DFT results

DFT (r2SCAN) gives a neutral Ca monovacancy in Au2CaCsAs2 (P-3m1, No. 164) a vacancy-induced change in total magnetic moment of 0.00 μB. DFT (r2SCAN) predicts that Mn31OsN32 (Pm-3m) has a formation enthalpy of -0.54 eV per atom. r2SCAN+rVV10 gives HgCaC4 (P6/mmm, No. 191) a net magnetization of 0.00 Bohr magnetons per atom. DFT (r2SCAN) predicts that GaKO2 (Pbca, No. 61) has a net magnetization of 0.00 Bohr magnetons per atom. DFT (r2SCAN) predicts that ScMnN2 (C2/m, No. 12) has a D_calc of 5.03 g cm⁻³ and an E_coh of 5.55 eV per atom. r2SCAN+rVV10 predicts that the (0001) surface of MgPb2CaTe2O12 (P-3, No. 147) (against: water) has an IE (semilocal DFT) of 9.25 eV and a χ (semilocal DFT) of 7.22 eV. derived from HSE06, and from the study of doping limits (r2SCAN, against HSE06's band edges) gives InLi3GeSe5 (Pna21, No. 33) an energy difference between the n-type and p-type doping limits of 1.38 eV. DFT (r2SCAN) gives Y3HfN4 (Cmmm) a bulk modulus K of 196 GPa. r2SCAN+U+rVV10 predicts that Ti3Co9Si16B2O50 (P-1, No. 2) (remark: the magnetic order is undecided) has a maximum atomic magnetic moment μ_max of 2.61 μB, a Js of 0.34 T and a lowest energy among non-FM spin configurations, referenced to FM of 0.0 meV per magnetic atom. DFT (r2SCAN) gives CsSc2Zr2N5 (R-3m) a modulus of rigidity of 93 GPa and a Young's modulus E of 234 GPa. DFT (r2SCAN) gives Pt2Pd5IrCo2 (P4/mmm, No. 123) a net magnetization of 0.77 Bohr magnetons per atom. DFT (r2SCAN) gives Ti3TaIr2O (Fd-3m) a D_calc of 11.88 g cm⁻³, an E_hull (compound itself excluded from the hull) of 44 meV atom⁻¹, an E_coh of 6.93 eV per atom and a DOS at EF of 0.23 per eV per atom. DFT (r2SCAN) predicts that Pb2YSbO6 (C2) has a D_calc of 8.25 g cm⁻³. DFT (PBEsol) gives Au2Ti4SiC2 (P63/mmc, No. 194) an atomic volume of 13.5 A^3/atom. r2SCAN+D4 predicts that Ge2As2Te5 (P-3m1, No. 164) has a bulk modulus K of 37 GPa. DD-r2SCANH with spin-orbit coupling gives LiCu3HfTe4 (P-43m) a smallest vertical gap relative to the band gap Eg, both from DD-r2SCANH of 0.26 eV. r2SCAN+rVV10 predicts that LiTlZn2O4 (Pmn21) has a modulus of rigidity of 29 GPa and a Young's modulus E of 80 GPa. r2SCAN+rVV10 predicts that Ga2MgSe4 (Pnnm, No. 58) has an atomic volume of 25.1 A^3/atom. r2SCAN+rVV10 gives CsSnSe2S (P-1) a D_calc of 4.60 g cm⁻³, an E_hull (compound itself excluded from the hull) of -8 meV atom⁻¹ and an E_coh of 3.39 eV per atom. HSE06 without dispersion (on r2SCAN+U+rVV10's structures) predicts that CuN2O6 (P21/c, No. 14) (scheme: MBD-FI, parts: layers) has a HSE06 exfoliation energy without dispersion correction of -2.8 meV/Å². the study of a defect (r2SCAN, against HSE06's band edges, with one trapped carrier's self-interaction removed) predicts that Zn incorporated on the Ga sublattice in chalcopyrite GaLiTe2 has a defect formation energy (DFE) with EF at the center of the band gap, under defect-favoring growth conditions of -0.03 eV. r2SCAN+U gives Nb7V8O32P (P1, No. 1) a D_calc of 5.12 g cm⁻³ and an E_hull (compound itself excluded from the hull) of 60 meV atom⁻¹. DFT (r2SCAN) gives BaSrSc6Ti2Os6Sb2 (Pmm2) a bulk modulus K of 74 GPa. DFT (r2SCAN) gives the (201) surface of epsilon-FeSi a work function of 4.77 eV. HSE06 with spin-orbit coupling predicts that Al4SiC4 (P63mc, No. 186) has a minimum direct gap minus fundamental gap from HSE06 with spin-orbit coupling of 1.18 eV and a HSE06 energy gap without minus with spin-orbit interaction of 0.01 eV. DD-r2SCANH with spin-orbit coupling predicts that MoTi3Te3O2F16 (P1, No. 1) has a calculated Eg of 3.62 eV. r2SCAN+rVV10 gives In5ScCd2O10F2 (I212121, No. 24) a net magnetization of 0.00 Bohr magnetons per atom. RPBE gives Ti3HfC3N (P21/m, No. 11) an Ead of N using RPBE of -0.04 eV. DFT (r2SCAN) gives CrBiO3 (R3c, No. 161) a D_calc of 8.62 g cm⁻³, an E_hull (compound itself excluded from the hull) of 21 meV atom⁻¹ and an E_coh of 4.70 eV per atom. When CrBiO3 (perovskite, C2/c) is measured, the density is 8.715 g/cm³ (from unit-cell volume). r2SCAN+rVV10 predicts that ThY2RbSb2Te2 (R-3m, No. 166) has an atomic volume of 33.6 A^3/atom. DFT (r2SCAN) gives ScLuAs2 (I41/amd, No. 141) a formation enthalpy of -1.63 eV per atom. DFT (r2SCAN) gives BeAg2SiO4 (I-42d, No. 122) a calculated Eg of 2.13 eV.